Calculated properties

Crystal  System  Theory  Remark  Molecular adsorption energy (negative if bound) [eV]
methylated amorphous SiO2 (a model of SiOCH), with 2.8 Si-CH3 and 1.4 OH per nm²  MoCl5 adsorbed on a full inhibitor layer of bis(dimethylamino)dimethylsilane (bound by SiMe2(NMe2)2 + H* → SiC4H12N* + C2H7N; 0.7 per nm²), 1.45 nm² cell  HSE06-D3(BJ)//r2SCAN+rVV10  not checked against measurements; its electronic state is in doubt; one patch of a glass that a learned potential made; the adsorbed precursor is ionized, so this holds only at about one per cell; the slab may have a lower form  -0.93
clean ruthenium (0001) surface  tetrakis(dimethylamido)hafnium adsorbed on a full inhibitor layer of 1,2,4-triazole (bound by triazole → C2H3N3*; 3.8 per nm²), supercell area of 1.57 nm²  optB88-vdW//r2SCAN+rVV10  not checked against measurements  -1.04
β-Si3N4(0001) with 6.0 OH and 6.0 NH per nm², carrying the product of O-H* + MoO2(acac)2 → O-MoO2(acac)* + Hacac  H2 adsorbed, 1.50 nm² cell  HSE06-D3(BJ)//r2SCAN+rVV10  not checked against measurements; the slab has a lower form  -0.06
bare TiN(100)  MoOCl4 adsorbed on a full inhibitor layer of butylphosphonic acid (bound by BuPO3H2 → PC4H10O3* + ½ H2; 5.6 per nm²), less one molecule per cell,, 1.78 nm² cell  optB88-vdW//r2SCAN+rVV10  not checked against measurements; the adsorbed precursor is ionized, so this holds only at about one per cell  -1.80
bare W(110)  HfI4 adsorbed on a full inhibitor layer of butylphosphonic acid (bound by BuPO3H2 → PC4H10O3* + ½ H2; 5.4 per nm²), less one molecule per cell,, 1.48 nm² cell  r2SCAN+rVV10  not checked against measurements; the reference layer relaxed to a lower form  -0.62
clean copper (111) surface  HfCl4 adsorbed on a full inhibitor layer of butylamine (bound by BuNH2 → C4H10N* + ½ H2; 6.1 per nm²), supercell area of 1.48 nm²  rev-vdW-DF2//r2SCAN+rVV10  not checked against measurements  -0.26
amorphous HfO2 with 6.7 OH/nm²  HfI4 adsorbed on a full inhibitor layer of butylphosphonic acid (bound by BuPO3H2 + OH* → PC4H10O3* + H2O; 3.3 per nm²), less one molecule per cell,, supercell area of 1.19 nm²  optB88-vdW//r2SCAN+rVV10  not checked against measurements; one patch of a glass that a learned potential made  -1.55
amorphous Al2O3 with 7.2 OH/nm²  tricarbonyl(trimethylenemethane)ruthenium adsorbed on a full inhibitor layer of acetic acid (bound by AcOH + OH* → C2H3O2* + H2O; 5.4 per nm²), less one molecule per cell,, supercell area of 1.11 nm²  ωB97M-V//r2SCAN+rVV10  not checked against measurements; one patch of a glass that a learned potential made; the reference layer relaxed to a lower form; the slab has a lower form  -0.64